First-principles data

When L12 AuCu3(311) in Pm-3m (5.6 Å thick film) is calculated with DFT (PBEsol) (remark: doubtful), the average DOS within approximately ±0.2 eV of the Fermi level is 0.399 states/eV per atom. When a neutral Ni vacancy (site 1 of 3) in Y2Ni4GeAs3 in P-4m2 (30-atom cell) is calculated with SG4, the average DOS within approximately ±0.4 eV of the Fermi level is 0.489 states/eV per atom.